Simulation summary

| crystal | space group | case | theory | ionization potential [eV] | experiment |
|---|---|---|---|---|---|
| PbBi4Nb2O11Te | Pmc21 | (100) surface | r2SCAN meta-GGA | 5.6 | - |
| orthorhombic P₂O₅(011) | Pnma | - | r2SCAN meta-GGA | 9.9 | - |
| rhombohedral ZnSiF₆(01-12) | R-3 | - | r2SCAN meta-GGA | 10.2 | - |
| B1 AlN(100) | - | - | r²SCAN+rVV10 | 4.9 | AlN (P63mc): ionisation energy = 9.5 eV (air-exposed epitaxial film, unchanged after sputter and anneal, synchrotron ARUPS) |